DFT results

[GGA-PBEsol] MoNbW [I4mm]: average DOS within approximately ±0.2 eV of the Fermi level = 0.422 states/eV per atom, mean magnitude of the group velocity on the Fermi surface = 8.003 10⁵ m/s
[GGA-PBEsol] Au₂Ba₈P(110) surface [C2/m], film thickness 15.9 Å: average DOS within approximately ±0.2 eV of the Fermi level = 1.110 states/eV per atom
[optB86b-vdW] Mo₂Ti₃Zn, (101)-cut slab, ~9 Å thick ({310} of the parent cubic lattice): average DOS within approximately ±0.2 eV of the Fermi level = 1.145 states/eV per atom
[PBEsol+SOC] AlCo₃Zr₂(101̄0) surface [P6₃/mmc], film thickness 4.4 Å: average DOS within approximately ±0.2 eV of the Fermi level = 1.325 states/eV per atom, maximum local spin moment = 1.039 μ_B, largest single-atom μ_orb (magnitude) = 0.090 μ_B